Computed values

compound; symmetry; system; functional; remark; result
TiVSn2S8; #12; -; DFT-r2SCAN; -; "density of electronic states g(E) within roughly 0.4 eV on either side of the Fermi level 0.249 states/eV per atom; spin polarisation near the Fermi level 52.89 %; largest on-site spin moment 1.047 μ_B"
Ni4Cu3Al7; Amm2; Ge substituting for Al (site 2 of 7), 7.14% Ge; WC; -; density of electronic states g(E) within roughly 0.4 eV on either side of the Fermi level 0.288 states/eV per atom
MoRu3; Cmcm; -; DFT-HSE06; -; density of electronic states g(E) within roughly 0.4 eV on either side of the Fermi level 0.786 states/eV per atom
CuNi2Ag3Al2; #25; -; N12; -; density of electronic states g(E) within roughly 0.4 eV on either side of the Fermi level 0.418 states/eV per atom
YIrGe; Pnma; neutral Ir vacancy, 24-atom cell; DFT-PBEsol; -; density of electronic states g(E) within roughly 0.4 eV on either side of the Fermi level 0.492 states/eV per atom
Pd6AuIn8; #148; V_Pd^0 defect, supercell of 30 atoms; DFT-r2SCAN; -; density of electronic states g(E) within roughly 0.4 eV on either side of the Fermi level 0.362 states/eV per atom
SnSbAs2; R3m; Al substituting for Sn, 1 in 7; r2SCAN+SOC; -; density of electronic states g(E) within roughly 0.4 eV on either side of the Fermi level 0.364 states/eV per atom
Mg4Pt2GaSi; #187; Pt_Ga^0 defect, supercell of 32 atoms; DFT-r2SCAN; doubtful; density of electronic states g(E) within roughly 0.4 eV on either side of the Fermi level 0.265 states/eV per atom
NiCu5Al4; Cm; -; DFT-r2SCAN; -; density of electronic states g(E) within roughly 0.4 eV on either side of the Fermi level 0.304 states/eV per atom
TbIr3B2; P6/mmm; -; DFT-r2SCAN; -; "density of electronic states g(E) within roughly 0.4 eV on either side of the Fermi level 0.383 states/eV per atom; spin polarisation near the Fermi level -21.46 %; largest on-site spin moment 5.826 μ_B"
Hf2VRh5; Pbam; Zr substituting for Hf, 1 in 8; HISS; -; density of electronic states g(E) within roughly 0.4 eV on either side of the Fermi level 0.406 states/eV per atom
TaSnSe2; #194; B_i^0 defect, supercell of 32 atoms; vdW-DF-cx; doubtful: the cells may differ in a second way, such as a distortion that only some of them made, so their differences needn't come from the stated change; density of electronic states g(E) within roughly 0.4 eV on either side of the Fermi level 0.240 states/eV per atom
Ba2Pt3PdGe4; P-4m2; neutral Ge vacancy (site 3 of 3), 30-atom cell; DFT-r2SCAN; -; density of electronic states g(E) within roughly 0.4 eV on either side of the Fermi level 0.441 states/eV per atom
Zr2Zn3; #127; V_Zn^0 defect (9-fold site), supercell of 30 atoms; r2SCAN+SOC; -; density of electronic states g(E) within roughly 0.4 eV on either side of the Fermi level 0.526 states/eV per atom
AuNi5Te8; #119; -; MS1; -; density of electronic states g(E) within roughly 0.4 eV on either side of the Fermi level 0.581 states/eV per atom
Sn5Te6; #12; -; HSEsol; -; density of electronic states g(E) within roughly 0.4 eV on either side of the Fermi level 0.454 states/eV per atom
Cr2AlC; #166; Sn_Al defect, 1/7 substitution; DFT-PBEsol; -; "density of electronic states g(E) within roughly 0.4 eV on either side of the Fermi level 0.893 states/eV per atom; net μ_spin per cell 8.018 μ_B; largest on-site spin moment 0.568 μ_B"
TiTaCo2Al4; #99; -; vdW-DF-cx; -; density of electronic states g(E) within roughly 0.4 eV on either side of the Fermi level 0.695 states/eV per atom
In5Sn2Bi5; #12; Ge_Bi defect (12-fold site), 1/15 substitution; WC; -; density of electronic states g(E) within roughly 0.4 eV on either side of the Fermi level 0.510 states/eV per atom
BaGaGe; #194; La_Ba defect (site 2 of 2), 1/12 substitution; DFT-r2SCAN; -; density of electronic states g(E) within roughly 0.4 eV on either side of the Fermi level 0.394 states/eV per atom
Hf4TaSSe9; P1; -; TM; -; density of electronic states g(E) within roughly 0.4 eV on either side of the Fermi level 0.265 states/eV per atom
ScGe3; #63; -; DFT-r2SCAN; -; density of electronic states g(E) within roughly 0.4 eV on either side of the Fermi level 0.323 states/eV per atom
Hf3Cu; #123; Zr_Hf defect (13-fold site), 1/24 substitution; DFT-r2SCAN; -; density of electronic states g(E) within roughly 0.4 eV on either side of the Fermi level 0.862 states/eV per atom
TiPtAu; I4mm; -; v2-sregTM; -; density of electronic states g(E) within roughly 0.4 eV on either side of the Fermi level 0.458 states/eV per atom
NbPtS2Te2; -; 2D slab; DFT (LDA); -; density of electronic states g(E) within roughly 0.4 eV on either side of the Fermi level 0.474 states/eV per atom
Mg3ZrCu8; P3m1; -; DFT-HSE06; -; density of electronic states g(E) within roughly 0.4 eV on either side of the Fermi level 0.358 states/eV per atom
Fe3S8; #148; -; DFT-r2SCAN; -; "density of electronic states g(E) within roughly 0.4 eV on either side of the Fermi level 0.225 states/eV per atom; spin polarisation near the Fermi level -69.47 %; largest on-site spin moment 0.555 μ_B"
Heusler TiPd2Sn; #225; -; TM; -; density of electronic states g(E) within roughly 0.4 eV on either side of the Fermi level 0.649 states/eV per atom
CrNiN2; #122; -; DFT-r2SCAN; doubtful; "density of electronic states g(E) within roughly 0.4 eV on either side of the Fermi level 0.305 states/eV per atom; largest on-site spin moment 1.618 μ_B"
Sc7Ga3N2; Cmmm; neutral N vacancy, 24-atom cell; DFT-PBEsol; -; density of electronic states g(E) within roughly 0.4 eV on either side of the Fermi level 0.660 states/eV per atom
Ag6Cu5Al; #38; V_Cu^0 defect (next to 7 Ag and 5 Cu), supercell of 36 atoms; DFT-PBEsol; -; density of electronic states g(E) within roughly 0.4 eV on either side of the Fermi level 0.314 states/eV per atom
ZrTi2PdO; #140; N_O defect, 1/6 substitution; DFT-PBEsol; -; density of electronic states g(E) within roughly 0.4 eV on either side of the Fermi level 0.805 states/eV per atom